First-principles data

HSE gives Ca_La-N_O in rhombohedral lanthanum aluminate (R-3c) (remark: Ca_La–N_O(+5) may not be converged) a (+5/+4) level relative to the valence band maximum of 0.11 eV and a (+5/+4) level's depth below the conduction band minimum of 5.36 eV.